Calculated properties

When the point defect Os_Ru in RuMgBa2O6 in Fm-3m (1 of 4 replaced) is calculated with r2SCAN-L (remark: not the ground state; doubtful: it includes the strain energy of another functional's geometry), the substitution energy is -0.77 eV.